SOGGA predicts that boron-site germanium (Ge_B) (next to 3 N) in B5N4As [Imm2] (1-in-25 replacement) (remark: doubtful: it includes the strain energy of another functional's geometry) has a substitution energy of 4.96 eV.
OFR2 gives MoIr2Rh4Ga [P4/mmm] an electronic density of states near the Fermi level (within about 0.4 eV) of 0.678 states/eV per atom and a mixing energy relative to MoRh6Ga and MoIr6Ga in the P4/mmm structure of -1.583 meV per atom.
mBEEF predicts that a CrRu3(001) slab [Pmmn] (13.8 Å thick layer) has a work function φ of 4.68 eV.
HSE06 hybrid DFT predicts that a Mg6Ir2Ag(11-20) slab [P-3m1] (4.5 Å thick layer) has an electronic density of states near the Fermi level (within about 0.2 eV) of 0.288 states/eV per atom.
DFT (PBEsol) gives a neutral vacant barium site (Va_Ba) in BaMg3Ga2 [P-1] (36-site supercell, all Δμ = 0 relative to the elemental phases) a defect formation enthalpy ΔH_f of 3.26 eV.
DFT (PBEsol) predicts that a neutral vacant tin site (Va_Sn) in U3Au3Sn4 [I-43d] (40-atom supercell) (remark: not the ground state) has an average outward breathing displacement of the defect's nearest neighbours of -0.144 Å and a largest displacement magnitude among host-lattice atoms of 0.145 Å.
HSE06 hybrid DFT predicts that a K2W2O7(010) slab [P2_1/c] (13.7 Å thick layer) has a theoretical band-gap energy of 3.75 eV.
PET-OMAD-S (machine-learned potential) gives Sc5ZrRu6 [Immm] a ΔE_f of -0.55 eV/atom.
DD-r2SCANH predicts that a neutral tantalum antisite on the lithium site (Ta_Li) in LiTaIrAl [F-43m] (32-atom supercell) (remark: doubtful) has a total spin magnetic moment of the cell of 2 μ_B.
HISS gives the (100) surface of Rb2NaLaF6 [I4/m] (9.5 Å film) a theoretical band-gap energy of 7.40 eV.
r2SCAN meta-GGA gives LaY2Fe9 [R-3m] a volume per atom of 16.1 Å3/atom.
HSE06 hybrid DFT gives a neutral vacant zirconium site (Va_Zr) in HfZrAu2Ge4 [P4mm] (32-site supercell, all Δμ = 0 relative to the elemental phases) (remark: doubtful: it includes the strain energy of another functional's geometry) a defect formation enthalpy ΔH_f of 3.74 eV.
HSE06 hybrid DFT predicts that In3P2As [Pmn2_1] has a theoretical lowest direct band-gap energy E_dir of 0.910 eV.
DFT (PBEsol) gives TiAuZnAl [P2/m] a volume per atom of 15.3 Å3/atom.
DFT (PBEsol) gives CuAgBiO4 [P-1] an electronic density of states near the Fermi level (within about 0.4 eV) of 0.465 states/eV per atom, a spin polarization near the Fermi level of 4.45 %, a maximum local spin moment of 0.119 μ_B and a mixing energy relative to Cu2BiO4 and Ag2BiO4 in the I41/a structure of 8.202 meV per atom.
HSE12s predicts that V5Mo4Rh [P4/mmm] has a theoretical band-gap energy of 0.00 eV.
DFT (PBEsol) gives Fe2PtCo4Ni2 [C2/m] an avg. distance from Ni to its 12 NNs of 2.491 Å and an avg. distance from Co to its 12 NNs of 2.505 Å.
HSE06 hybrid DFT gives a neutral vacant fluorine site (Va_F) (2-fold site) in CsPb2F5 [I4/mmm] (32-atom supercell) an average outward breathing displacement of the defect's nearest neighbours of -0.220 Å and a largest displacement magnitude among host-lattice atoms of 0.220 Å.
DFT (PBEsol) gives a slab model of the (100) surface of Mg2Ir3Zn6 (slab thickness of about 9 Å, indexed in the ordered cell, Mg atoms nearest the surface replaced with In) a work function φ of 4.30 eV.
HSE06 hybrid DFT gives a Li3SbNi2O6(010) slab [C2/m] (4.5 Å thick layer) a maximum local spin moment of 1.664 μ_B.
DFT (PBEsol) gives a Sc4HfRu(110) slab [P4/mmm] (6.8 Å thick layer) an electronic density of states near the Fermi level (within about 0.2 eV) of 1.480 states/eV per atom.
DFT (PBEsol) predicts that a MgZn2WN4(100) slab [I-42m] (7.0 Å thick layer) (remark: doubtful: the gap is so narrow that the bands may be crossed or inverted) has a theoretical lowest direct band-gap energy E_dir of 0.139 eV.
HSE12s gives the (11-20) surface of BaSrPtGe [R3m] (6.6 Å film) a theoretical band-gap energy of 0.00 eV.
r2SCAN meta-GGA predicts that a Ga2Al2BAs5(11-20) slab [R3m] (5.8 Å thick layer) has an EA of 4.68 eV.